Simulation summary

EuPd₂Al₃ (P6/mmm) was studied in r²SCAN, where its density of electronic states at εF equals 0.73 per eV per atom. Within r²SCAN, HfRuPt₂ (P4/mmm) is found to have a density of electronic states at εF of 0.59 per eV per atom. Within r²SCAN, Sc₃Co₄Al (Pmmm) is found to have a density of electronic states at εF of 0.30 per eV per atom. Zr₄TaZn₃ (P4/mmm) was studied in r²SCAN, where its density of electronic states at εF equals 0.68 per eV per atom. LiNdGe2 (Pnma) was studied in r²SCAN, where its density of electronic states at εF equals 0.28 per eV per atom. Within r2SCAN+rVV10, Ac₃GeSe₂ (Immm) is found to have a density of electronic states at εF of 0.31 per eV per atom. La₁₁Co₅In (C2/m) was studied in r²SCAN, where its density of electronic states at εF equals 0.74 per eV per atom. Within r²SCAN, Sc₂NbPd₉ (P4/mmm) is found to have a density of electronic states at εF of 0.16 per eV per atom. LaYPtAu (Amm2) was studied in r²SCAN, where its density of electronic states at εF equals 0.65 per eV per atom. Within r²SCAN, Ca2Cu (C2/m) is found to have a density of electronic states at εF of 0.75 per eV per atom. Within r²SCAN, La₈CoNi₂Ru (P2/m) is found to have a density of electronic states at εF of 0.78 per eV per atom. Within r²SCAN, HfFeNi₄ (F-43m) is found to have a density of electronic states at εF of 0.42 per eV per atom. Within r²SCAN, Y2TiRh4Ge3 (P-4m2) is found to have a density of electronic states at εF of 0.50 per eV per atom. Within r²SCAN, GdCd₃ (P6₃/mmc) is found to have a density of electronic states at εF of 0.45 per eV per atom. Within r²SCAN, Ni₂Pt (Cmcm) is found to have a density of electronic states at εF of 1.16 per eV per atom. Y6SbP3Se2 (C2/m) was studied in r²SCAN, where its density of electronic states at εF equals 0.31 per eV per atom. DyRh₃Si₂ (P6/mmm) was studied in r²SCAN, where its density of electronic states at εF equals 0.24 per eV per atom. Within r²SCAN, Zr₃Ni₈Pt (R3m) is found to have a density of electronic states at εF of 0.67 per eV per atom. AgAu₄Bi (P6/mmm) was studied in r²SCAN, where its density of electronic states at εF equals 0.33 per eV per atom. Within r²SCAN, Nb₁₂NiGa₃ (Pmmm) is found to have a density of electronic states at εF of 1.14 per eV per atom. Sr₃Cu₄Al₂ (C2/m) was studied in r²SCAN, where its density of electronic states at εF equals 0.47 per eV per atom. Within r²SCAN, Ca₄Ni₃In₁₆ (P4/mmm) is found to have a density of electronic states at εF of 0.38 per eV per atom. Within r²SCAN, Y₂PdCuAl₄ (Amm2) is found to have a density of electronic states at εF of 0.26 per eV per atom. YbRhO₃ (Cmcm) was studied in r²SCAN, where its density of electronic states at εF equals 0.56 per eV per atom. TiMnP (P-62m) was studied in r²SCAN, where its density of electronic states at εF equals 0.49 per eV per atom. CeCuGeH (P-3m1) was studied in r²SCAN, where its density of electronic states at εF equals 0.64 per eV per atom. Within r²SCAN, Au₈Zn₂Sn (C2/m) is found to have a density of electronic states at εF of 0.23 per eV per atom. Within r²SCAN, Ca₃NiPd₂Pt₆ (R-3m) is found to have a density of electronic states at εF of 0.52 per eV per atom. Within r²SCAN, Mn₅Co₆Ga (Cmmm) is found to have a density of electronic states at εF of 0.59 per eV per atom. Ni3Ir (Pmmn) was studied in r²SCAN, where its density of electronic states at εF equals 1.08 per eV per atom. MgNi₅B₂ (Immm) was studied in r²SCAN, where its density of electronic states at εF equals 0.44 per eV per atom. SrPd₄Zn₂Al (R-3m) was studied in r²SCAN, where its density of electronic states at εF equals 0.48 per eV per atom.